Computed values

DFT-HSE06 predicts that a neutral B vacancy in MnCo3B2 [Fmm2] (36-atom cell) has a N(E) within ~0.4 eV of E$_{F}$ of 0.251 states/eV per atom, a spin polarization ratio near the Fermi energy of -16.05 %, a total magnetization of the cell of 44.89 Bohr magnetons and a maximum spin magnetic moment on a single atom of 3.412 Bohr magnetons.
HSE06+D3(BJ) predicts that a neutral Ta vacancy ($\mathrm{V_{Ta}}$) in ordered Ta$_{0.5}$Nb$_{0.5}$WS$_{4}$ [P$\bar{6}$m2, No. 187] (supercell of 48 atoms) has a N(E) within ~0.4 eV of E$_{F}$ of 0.271 states/eV per atom.
DFT-r2SCAN predicts that NiGe2 [Fm-3m] has a N(E) within ~0.4 eV of E$_{F}$ of 0.354 states/eV per atom.
r2SCAN-L gives Mg5Y [R32] a N(E) within ~0.4 eV of E$_{F}$ of 0.600 states/eV per atom.